1. B5N2P2As [I-4m2, no. 119]: MACE-MPA-0 (machine-learned potential) frequency of the lowest Γ-point optical mode (negative values denote imaginary frequencies) 149.5 cm-1
2. Sr2PdH4 [I4/mmm], on the lattice of Ca2PdH4: GGA-PBEsol frequency of the lowest Γ-point optical mode (negative values denote imaginary frequencies) 114.2 cm-1
3. WRuAg2 [Cmcm, no. 63]: r²SCAN frequency of the lowest Γ-point optical mode (negative values denote imaginary frequencies) -58.83 cm-1
4. BaSrHf3Se8 [Cm, no. 8], in the unit cell of BaSrHf3S8: GGA-PBEsol frequency of the lowest Γ-point optical mode (negative values denote imaginary frequencies) 42.27 cm-1
5. strontium aluminum niobate (Sr2AlNbO6) [Fm-3m, no. 225], ε_[111] = +3%, uniaxial: r²SCAN frequency of the lowest Γ-point optical mode (negative values denote imaginary frequencies) 31.44 cm-1, average electronic part of the relative permittivity 4.242, static refractive index n(0) averaged over directions 2.060, birefringence Δn (ne − no) 0.020
6. CuTl3As2Se2 [P-4m2]: GGA-PBEsol frequency of the lowest Γ-point optical mode (negative values denote imaginary frequencies) 22.58 cm-1, isotropic average of the lattice thermal conductivity tensor at room temperature 3.275 W m⁻¹ K⁻¹, κL perpendicular to c at room temperature 3.590 W m⁻¹ K⁻¹, mean κ_lat of the monoisotopic crystal at room temperature 3.283 W m⁻¹ K⁻¹
7. Hf4SnC2As [P-6m2, no. 187]: GGA-PBEsol frequency of the lowest Γ-point optical mode (negative values denote imaginary frequencies) 66.91 cm-1, phonon-limited basal-plane resistivity at room temperature 13.13 μΩ·cm, phonon contribution to the c-axis resistivity at room temperature 52.42 μΩ·cm, λep 0.182, electron mean free path at room temperature 15.60 nm
8. InHCl [I4/mmm, no. 139]: HISS frequency of the lowest Γ-point optical mode (negative values denote imaginary frequencies) 28.24 cm-1
9. MgMn2Se2Te [Imm2, no. 44], in the unit cell of MgZn2Se2Te: GGA-PBEsol frequency of the lowest Γ-point optical mode (negative values denote imaginary frequencies) 37.07 cm-1
10. CdHfO3 [R-3], +2.4% biaxial strain in the (10-10) plane, other dimensions held: PET-OMAD-S (machine-learned potential) frequency of the lowest Γ-point optical mode (negative values denote imaginary frequencies) 87.86 cm-1
11. K2PtSe2 [Immm, no. 71]: r²SCAN frequency of the lowest Γ-point optical mode (negative values denote imaginary frequencies) 65.39 cm-1, average electronic part of the relative permittivity 5.505, static refractive index n(0) averaged over directions 2.346
12. AgGaGeO4 [I-4, no. 82]: r²SCAN frequency of the lowest Γ-point optical mode (negative values denote imaginary frequencies) 67.89 cm-1, average electronic part of the relative permittivity 3.354, static refractive index n(0) averaged over directions 1.831